| compound | space group | system | theory | remark | result |
|---|---|---|---|---|---|
| ordered SnS0.2Se0.6Te0.2 | R3m | +1.5% uniaxial deformation along [0001], cell otherwise fixed | r²SCAN | doubtful: a control may not isolate what it is meant to, or may not be quite as described | frequency of the lowest Γ-point optical mode (negative values denote imaginary frequencies) 29.38 cm⁻¹ |
| La3S2Te | P-3m1 | - | PET-OMat-S (machine-learned potential) | - | frequency of the lowest Γ-point optical mode (negative values denote imaginary frequencies) 79.44 cm⁻¹ |
| LaBiGa2O6 | Imm2 | on the lattice of LaBiAl2O6 | r²SCAN | - | frequency of the lowest Γ-point optical mode (negative values denote imaginary frequencies) 41.78 cm⁻¹; one-third of the trace of the high-frequency dielectric tensor 5.349; n∞ (orientational average) 2.313 |
| SbGaSO6 | P312 | - | GGA-PBEsol | doubtful: two programs disagree under PBEsol | frequency of the lowest Γ-point optical mode (negative values denote imaginary frequencies) -69.09 cm⁻¹ |
| ordered Cd0.75Zn0.25S0.75Te0.25 | P3m1 | -3% (0001) biaxial strain | r²SCAN | - | frequency of the lowest Γ-point optical mode (negative values denote imaginary frequencies) 21.19 cm⁻¹ |
| Ta4GaGeC2 | P-6m2 | - | GGA-PBEsol | - | frequency of the lowest Γ-point optical mode (negative values denote imaginary frequencies) 69.90 cm⁻¹; phonon-limited in-plane resistivity ρab at 300 K 13.81 μΩ-cm; phonon contribution to the c-axis resistivity at 300 K 56.73 μΩ-cm; λe-ph 0.380; electron MFP at 300 K 7.688 nm |
| Mg2V2O7 | C2/m | - | r2SCAN+D3(BJ) | - | frequency of the lowest Γ-point optical mode (negative values denote imaginary frequencies) 78.64 cm⁻¹; one-third of the trace of the high-frequency dielectric tensor 4.083; n∞ (orientational average) 2.021 |
| K2O4Te | I4/mmm | - | HSE06 | - | frequency of the lowest Γ-point optical mode (negative values denote imaginary frequencies) 134.4 cm⁻¹ |
| Ag3S2Se2V | Cmm2 | - | GGA-PBEsol | - | frequency of the lowest Γ-point optical mode (negative values denote imaginary frequencies) 40.97 cm⁻¹ |
| sudovikovite (PtSe2) | - | [11-20]–[0001] shear strain: +2.25% | rVV10 | - | frequency of the lowest Γ-point optical mode (negative values denote imaginary frequencies) 151.2 cm⁻¹ |
| MgCdGe2P3As | P1 | +4.5% uniaxial strain along [010] | r²SCAN | - | frequency of the lowest Γ-point optical mode (negative values denote imaginary frequencies) 74.68 cm⁻¹; one-third of the trace of the high-frequency dielectric tensor 10.20; n∞ (orientational average) 3.193 |
| S3Zr | P21/m | - | HSE06+D3 | - | frequency of the lowest Γ-point optical mode (negative values denote imaginary frequencies) 77.77 cm⁻¹ |